Calculated properties

crystal  case  theory  remark  quadrupole coupling C_Q of ¹⁷O [MHz]
amorphous In-Ga mixed oxide with a molar In-to-Ga ratio of 1:2  O atom (bonded to 2 In and 2 Ga; 2.63 Å from the defect) at an O vacancy holding two H (charge +2; as one H on metal and a hydroxyl; the missing O was bonded to 3 Ga; nearest metals Ga at 1.8 Å, Ga at 2.3 Å, Ga at 2.7 Å, Ga at 3.0 Å and Ga at 3.0 Å)  LAK on r2SCAN geometries  such values missed their lab check; a learned potential made the glass  -0.88